When a zinc atom occupying a magnesium lattice site in MgIn2SnAs4 (I-42m) (substituted fraction x = 1/4) is calculated with LDA (remark: doubtful: it includes the strain energy of another functional's geometry), the substitution energy E_sub is 0.62 eV.
We ran HSE06 on a lead atom occupying an indium lattice site (site 1 of 2) in Ca2In3 (Fdd2) (substituted fraction x = 1/18) and found that its substitution energy E_sub is -0.03 eV.
We ran r2SCAN on a germanium atom occupying an indium lattice site (14-fold site) in Y5AgIn4 (P4/mmm) (substituted fraction x = 1/16) and found that its substitution energy E_sub is -0.06 eV.
We ran SG4 on an arsenic atom occupying an antimony lattice site in Ti6CSb (R-3) (substituted fraction x = 1/4) (remark: doubtful: it includes the strain energy of another functional's geometry) and found that its substitution energy E_sub is -0.22 eV.